First-principles data

## AcFBrI (R3m), 2D sheet, 3 layers
LDA (VWN) results
directional harmonic mean hole mass ⟨1/mh*⟩⁻¹: 0.691 m0

## Ca2SCl2 (R-3m)
rev-vdW-DF2 results
remark: doubtful
directional harmonic mean hole mass ⟨1/mh*⟩⁻¹: 0.967 m0

## LuAP (Pm-3m)
AM05 results
directional harmonic mean hole mass ⟨1/mh*⟩⁻¹: 0.724 m0

## H3CdSI3 (P1), sheet, 2 layers
r²SCAN+D3(BJ) results
directional harmonic mean hole mass ⟨1/mh*⟩⁻¹: 1.359 m0